Computed values

r2SCAN+rVV10 gives the reaction HfCl4 → HfCl3* + Cl* on bare Pt(111) (1.07 nm² cell) (remark: its electronic state is in doubt) a Bader charge of the reacting Pt atom at the transition state of -0.34 e, a Bader charge of the reacting Hf atom at the transition state of 2.29 e and a Bader charge of the reacting Cl atom at the transition state of -0.38 e.